Simulation summary

| formula | symmetry | system | theory | remark | net magnetization [μB/atom] |
|---|---|---|---|---|---|
| 1T-VSe2 | P-3m1 | - | OFR2 | - | 0.35 |
| MnPSe4 | No. 12 | free-standing 2D crystal, 1L | GAM | - | 0.41 |
| Pu2SeS | P4/mmm | - | PBEsol+SOC | - | 2.49 |
| UCuPO(100) | No. 129 | t_film = 5.6 Å | hybrid DFT (HSE06) | - | 0.50 |
| Fe7Ni3 | - | slab cut parallel to the (100) plane, ~13 Å thick ({110} of the parent cubic lattice), outermost Fe replaced by Ru | DFT-PBEsol | - | 1.56 |
| CrFe3Co4 | Fmm2 | - | DFT (r2SCAN) | doubtful | 1.25 |
| Y6CoBr10(010) | No. 2 | t_film = 8.0 Å | hybrid DFT (HSE06) | - | 0.06 |
| VPd2Cu(110) | No. 123 | t_film = 3.8 Å | hybrid DFT (HSE06) | - | 0.69 |
| CoCuAl(100) | No. 11 | t_film = 15.4 Å | r²SCAN+rVV10 | - | 0.56 |
| PrTlTe2 | No. 166 | - | DFT (r2SCAN) | - | 0.51 |
| Ir8Co(100) | No. 139 | t_film = 4.0 Å | LDA+SOC | - | 0.24 |
| VRh8 | - | slab cut parallel to the (100) plane, ~8 Å thick ({110} of the parent cubic lattice), outermost Rh replaced by Ni | BEEF-vdW | - | 0.18 |
| TiAu2(101) | No. 139 | t_film = 15.8 Å | DFT (r2SCAN) | - | 0.23 |
| NiF3 | - | slab cut parallel to the (11-20) plane, about 10 Å thick, with hydrogen in place of the outermost fluorine | DFT (r2SCAN) | - | 0.25 |
| CsNpCuS3 | No. 63 | - | DFT (LDA) | - | 0.50 |
| PtNi2Cu3(11-20) | No. 156 | t_film = 3.9 Å | DFT-PBEsol | - | 0.24 |